## orthorhombic (Pca2_1) ZrO2(111) ferroelectric capacitor with Ru(0001) electrodes at zero bias, 6 cation planes thick, hcp Ru strained to fit the film, abrupt single-domain model, polarization counted from cubic fluorite, with 1/2 O added and 1/2 H added for each outermost cation at its top interface, polarized toward the top interface
r2SCAN+rVV10 results
remark: not checked against measurements
zero-field Pz of the mid-film structure (cubic fluorite reference): 40.3 μC/cm2
electric displacement at the centre of the film: 42.3 μC/cm2
mid-film ε⊥ (vs. bulk clamped to the film's in-plane lattice): -0.2 %
average out-of-plane polar cation–anion displacement in the bulk: 0.17 Å

## a shorted capacitor of wurtzite Al0.75Y0.25N (0001) between Mo(110) electrodes, 8 cation planes thick, ordered alloy with zigzag chains of the rarer cation, bcc Mo strained to fit the film, single domain
r2SCAN+rVV10 results
remark: not checked against measurements; the electrode is strained by up to 5.1%; an interface reacted
out-of-plane zero-field polarization of the structure at the film center, relative to the layered hexagonal phase: 118.1 μC/cm2
electric displacement at the centre of the film: 120.0 μC/cm2
mid-film ε⊥ (vs. bulk clamped to the film's in-plane lattice): 0.2 %

## a shorted capacitor of wurtzite Al0.67Sc0.33N (0001) between Pt(111) electrodes, 8 cation planes thick, ordered alloy with zigzag chains of the rarer cation, fcc Pt strained to fit the film, abrupt single-domain model, with Mo in place of the metal of the electrode's first plane at its top interface, polarized toward the top interface
r2SCAN+rVV10 results
remark: not checked against measurements; an electrode reconstructed
out-of-plane zero-field polarization of the structure at the film center, relative to the layered hexagonal phase: 104.5 μC/cm2
electric displacement at the centre of the film: 103.6 μC/cm2
mid-film ε⊥ (vs. bulk clamped to the film's in-plane lattice): -0.2 %

## orthorhombic (Pca2_1) ZrO2(001) ferroelectric capacitor with Ti-terminated TiB2(0001) electrodes at zero bias, 8 cation layers thick, AlB2-type TiB2 strained to match the film, abrupt interfaces, single domain, polarization referenced to cubic fluorite
r2SCAN+rVV10 results
remark: not checked against measurements; the film became distorted at an interface
zero-field Pz of the mid-film structure (cubic fluorite reference): 49.9 μC/cm2
electric displacement at the centre of the film: 48.9 μC/cm2
mid-film ε⊥ (vs. bulk clamped to the film's in-plane lattice): 0.2 %
average out-of-plane polar cation–anion displacement in the bulk: 0.29 Å